Simulation summary

Calculations on the F-O complex (off-center substitutional F at the Ru site, interstitial O) in cubic RuAl (ruthenium monoaluminide) [Pm-3m, no. 221] (CsCl type structure, 108-site supercell) with DFT-r2SCAN yield a F–O distance in the lowest-energy configuration found of 2.60 Å.